Simulation summary

1. decomposition of surface-bound H2O2 to 2 surface-bound OH fragments on the Mo(110) facet: rev-vdW-DF2 (remark: this method missed its lab check; no saddle, as the path falls straight to the products; a reactant or product has no intact minimum) energy of the proposed path's top relative to the gas-phase reactant -1.93 eV
2. dissociation of adsorbed SiH2F2 into adsorbed SiHF2 and H on Rh(111): r2SCAN+rVV10//rev-vdW-DF2 (remark: the same calculation in rev-vdW-DF2 missed its lab check; it probably has a faster way to split; no saddle was found on the path; the slab's lower magnetic state isn't used; a reactant or product has no intact minimum) energy of the proposed path's top relative to the gas-phase reactant -0.25 eV
3. dissociation of adsorbed WO2Br2 into adsorbed WOBr2 and O on W(110): rev-vdW-DF2 (remark: this method missed its lab check; the barrier may be far too high, as the path may not begin at the reactant's lowest pose; no saddle, as the path falls straight to the products; further bonds break past the saddle) energy of the proposed path's top relative to the gas-phase reactant -4.25 eV
4. O2* → 2 O* on O-precovered Ru(0001) (5.9 O/nm²), cell cross-section 1.02 nm^2: r2SCAN+rVV10//rev-vdW-DF2 (remark: the same calculation in rev-vdW-DF2 missed its lab check on clean surfaces' barriers; any barrier to entering the layer is left out; no saddle, as the path falls straight to the products) energy of the proposed path's top relative to the gas-phase reactant -1.87 eV